Within Boltzmann equation in r2SCAN+rVV10, with Pb's mass set to 118.7, In5PbSb3Te (P1) (temperature: 300, mass of: Pb, mass: 118.7) (remark: without scattering by electrons; metallic, and in good metals electrons carry most of the heat; the lattice part leaves out scattering by electrons, so may be too high) is found to have a r2SCAN lattice thermal conductivity κ_lat in the b direction at 300 K from the Boltzmann transport equation with one element's mass altered of 3.65 W/mK and a r²SCAN Boltzmann transport lattice thermal conductivity κ_lat along c at 300 K with an artificial mass for one element of 3.75 W/mK.